Simulation summary

Task: estimate the r2SCAN+rVV10 shifted to the HSE06 gap result for C₆H₇K₂NO₉S (space group P1̄).
Answer: RI (long-wavelength limit) 1.78, clamped-ion dielectric permittivity ε(∞) 3.18, real part of the complex refractive index at 589 nm 1.97, optical birefringence (λ → ∞) 0.625, Δn(589 nm) 1.033 and absorption threshold for vertical transitions at α = 1 μm⁻¹ 2.75 eV

Q: What does r2SCAN shifted to the HSE06 gap + SOC give for Al₂Po₃ (space group Imm2)?
A: The RI (long-wavelength limit) is 3.37, the clamped-ion dielectric permittivity ε(∞) is 11.3, the real part of the complex refractive index at 589 nm is 3.57, the optical birefringence (λ → ∞) is 0.115, the Δn(589 nm) is 0.177 and the absorption threshold for vertical transitions at α = 1 μm⁻¹ is 0.64 eV.

Q: What does r2SCAN shifted to the HSE06 gap + SOC give for Ba₃PdBi₂ intermetallic (space group Pnma)?
A: The RI (long-wavelength limit) is 3.73, the clamped-ion dielectric permittivity ε(∞) is 13.9, the real part of the complex refractive index at 589 nm is 3.56, the optical birefringence (λ → ∞) is 0.300, the Δn(589 nm) is 0.229 and the absorption threshold for vertical transitions at α = 1 μm⁻¹ is 0.53 eV.

Q: What does r2SCAN+U shifted to the HSE06 gap give for potassium chromium oxide (K₄Cr₂O₇) (space group C2)?
A: The RI (long-wavelength limit) is 1.92, the clamped-ion dielectric permittivity ε(∞) is 3.70, the real part of the complex refractive index at 589 nm is 2.25, the optical birefringence (λ → ∞) is 0.323, the Δn(589 nm) is 0.981 and the absorption threshold for vertical transitions at α = 1 μm⁻¹ is 2.38 eV.

Task: estimate the r2SCAN+rVV10 shifted to the HSE06 gap result for C₈H₁₆Cl₂O₂Pt (space group C2/c).
Answer: RI (long-wavelength limit) 1.72, clamped-ion dielectric permittivity ε(∞) 2.97, real part of the complex refractive index at 589 nm 1.76, optical birefringence (λ → ∞) 0.112, Δn(589 nm) 0.128 and Abbe coefficient 32

Task: estimate the r2SCAN+rVV10 shifted to the HSE06 gap result for AtCl₂Fr (space group R3̄m).
Answer: RI (long-wavelength limit) 1.95, clamped-ion dielectric permittivity ε(∞) 3.79, real part of the complex refractive index at 589 nm 2.01, optical birefringence (λ → ∞) 0.524, Δn(589 nm) 0.613 and Abbe coefficient 19

Task: estimate the r2SCAN shifted to the HSE06 gap result for yttrium silver selenide (YAgSe₂) (space group P4̄2₁m).
Answer: RI (long-wavelength limit) 2.73, clamped-ion dielectric permittivity ε(∞) 7.44, real part of the complex refractive index at 589 nm 3.04, optical birefringence (λ → ∞) 0.084, Δn(589 nm) 0.059 and absorption threshold for vertical transitions at α = 1 μm⁻¹ 2.36 eV

Q: What does r2SCAN+rVV10 shifted to the HSE06 gap give for C₁₃H₁₂N₄O (space group P1̄)?
A: The RI (long-wavelength limit) is 1.84, the clamped-ion dielectric permittivity ε(∞) is 3.39, the real part of the complex refractive index at 589 nm is 1.92, the optical birefringence (λ → ∞) is 0.429, the Δn(589 nm) is 0.538 and the Abbe coefficient is 13.

Task: estimate the r2SCAN shifted to the HSE06 gap result for LiYPtGe (space group F-43m).
Answer: RI (long-wavelength limit) 4.25, clamped-ion dielectric permittivity ε(∞) 18.1, real part of the complex refractive index at 589 nm 4.99, absorption threshold for vertical transitions at α = 1 μm⁻¹ 1.31 eV, theoretical E_onset − Eg 0.22 eV and absorption threshold for vertical transitions at α = 10 μm⁻¹ 1.37 eV

Task: estimate the r2SCAN+U shifted to the HSE06 gap result for sodium niobium tungsten oxide (NaNb₂WO₈) (space group P1̄).
Answer: RI (long-wavelength limit) 2.57, clamped-ion dielectric permittivity ε(∞) 6.62, real part of the complex refractive index at 589 nm 2.29, optical birefringence (λ → ∞) 0.646, Δn(589 nm) 0.524 and absorption threshold for vertical transitions at α = 1 μm⁻¹ 1.26 eV

Task: estimate the r2SCAN shifted to the HSE06 gap result for RbKHgO2 (space group I4mm).
Answer: RI (long-wavelength limit) 1.79, clamped-ion dielectric permittivity ε(∞) 3.20, real part of the complex refractive index at 589 nm 1.84, optical birefringence (λ → ∞) 0.339, Δn(589 nm) 0.389 and Abbe coefficient 22

Q: What does r2SCAN shifted to the HSE06 gap give for Ag2PdAlF6 (space group P-1)?
A: The RI (long-wavelength limit) is 1.83, the clamped-ion dielectric permittivity ε(∞) is 3.33, the real part of the complex refractive index at 589 nm is 1.92, the optical birefringence (λ → ∞) is 0.255, the Δn(589 nm) is 0.367 and the absorption threshold for vertical transitions at α = 1 μm⁻¹ is 2.80 eV.

Q: What does r2SCAN+rVV10 shifted to the HSE06 gap give for B₁₂H₁₈N₂Na₂ (space group P3̄m1)?
A: The RI (long-wavelength limit) is 1.70, the clamped-ion dielectric permittivity ε(∞) is 2.90, the real part of the complex refractive index at 589 nm is 1.73, the optical birefringence (λ → ∞) is 0.007, the Δn(589 nm) is 0.007 and the Abbe coefficient is 44.

Task: estimate the r2SCAN shifted to the HSE06 gap result for AgC₄Mg₃O₁₂ (space group C2).
Answer: RI (long-wavelength limit) 2.03, clamped-ion dielectric permittivity ε(∞) 4.14, real part of the complex refractive index at 589 nm 1.37, optical birefringence (λ → ∞) 0.582, Δn(589 nm) 0.947 and absorption threshold for vertical transitions at α = 1 μm⁻¹ 1.49 eV

Q: What does r2SCAN shifted to the HSE06 gap give for rubidium palladium uranium sulfide (Rb₂Pd₃US₆) (space group Fmmm)?
A: The RI (long-wavelength limit) is 2.50, the clamped-ion dielectric permittivity ε(∞) is 6.24, the real part of the complex refractive index at 589 nm is 2.37, the optical birefringence (λ → ∞) is 0.274, the Δn(589 nm) is 0.099 and the absorption threshold for vertical transitions at α = 1 μm⁻¹ is 1.79 eV.

When Na2CoCl4 (Pnma) is measured, the refractive index is 1.58 (at 589 nm, greatest principal value).
Q: What does r2SCAN+U shifted to the HSE06 gap give for Na2CoCl4 (space group Pnma)?
A: The RI (long-wavelength limit) is 1.61, the clamped-ion dielectric permittivity ε(∞) is 2.58, the real part of the complex refractive index at 589 nm is 1.63, the optical birefringence (λ → ∞) is 0.019, the Δn(589 nm) is 0.021 and the Abbe coefficient is 42.

Task: estimate the r2SCAN+rVV10 shifted to the HSE06 gap result for C₄H₁₃Na₅O₁₆P₂ (space group C2/c).
Answer: RI (long-wavelength limit) 1.51, clamped-ion dielectric permittivity ε(∞) 2.29, real part of the complex refractive index at 589 nm 1.52, optical birefringence (λ → ∞) 0.077, Δn(589 nm) 0.081 and Abbe coefficient 73

Q: What does r2SCAN+U shifted to the HSE06 gap give for strontium uranium molybdenum oxide (SrUMoO₆) (space group C2/c)?
A: The RI (long-wavelength limit) is 2.14, the clamped-ion dielectric permittivity ε(∞) is 4.59, the real part of the complex refractive index at 589 nm is 2.31, the optical birefringence (λ → ∞) is 0.319, the Δn(589 nm) is 0.567 and the absorption threshold for vertical transitions at α = 1 μm⁻¹ is 1.97 eV.

Task: estimate the r2SCAN shifted to the HSE06 gap result for zinc tantalum nitride (ZnTa₂N₄) (space group Fd3̄m).
Answer: RI (long-wavelength limit) 3.15, clamped-ion dielectric permittivity ε(∞) 9.90, real part of the complex refractive index at 589 nm 3.66, absorption threshold for vertical transitions at α = 1 μm⁻¹ 1.16 eV, theoretical E_onset − Eg 0.03 eV and absorption threshold for vertical transitions at α = 10 μm⁻¹ 2.26 eV

Q: What does r2SCAN shifted to the HSE06 gap give for BaGeO₆Te (space group P312)?
A: The RI (long-wavelength limit) is 1.79, the clamped-ion dielectric permittivity ε(∞) is 3.20, the real part of the complex refractive index at 589 nm is 1.81, the optical birefringence (λ → ∞) is 0.023, the Δn(589 nm) is 0.025 and the Abbe coefficient is 48.

Task: estimate the r2SCAN+rVV10 shifted to the HSE06 gap result for Cs3La2CeTe6 (space group C2/m).
Answer: RI (long-wavelength limit) 2.23, clamped-ion dielectric permittivity ε(∞) 4.96, real part of the complex refractive index at 589 nm 2.35, optical birefringence (λ → ∞) 0.089, Δn(589 nm) 0.119 and absorption threshold for vertical transitions at α = 1 μm⁻¹ 3.58 eV

Task: estimate the r2SCAN shifted to the HSE06 gap result for B₂Ga₄O₉ (space group C2/m).
Answer: RI (long-wavelength limit) 1.67, clamped-ion dielectric permittivity ε(∞) 2.79, real part of the complex refractive index at 589 nm 1.69, optical birefringence (λ → ∞) 0.061, Δn(589 nm) 0.063 and Abbe coefficient 60

Q: What does r2SCAN shifted to the HSE06 gap give for Suzuki-type Li6MgCl8 (space group Fm-3m)?
A: The RI (long-wavelength limit) is 1.70, the clamped-ion dielectric permittivity ε(∞) is 2.89, the real part of the complex refractive index at 589 nm is 1.72, the Abbe coefficient is 52, the absorption threshold for vertical transitions at α = 1 μm⁻¹ is 7.52 eV and the theoretical E_onset − Eg is 0.01 eV.

Q: What does r2SCAN shifted to the HSE06 gap give for K₃Rh(C₂O₄)₂Cl₂·4H₂O (space group C2/m)?
A: The RI (long-wavelength limit) is 1.64, the clamped-ion dielectric permittivity ε(∞) is 2.69, the real part of the complex refractive index at 589 nm is 1.67, the optical birefringence (λ → ∞) is 0.189, the Δn(589 nm) is 0.213 and the Abbe coefficient is 32.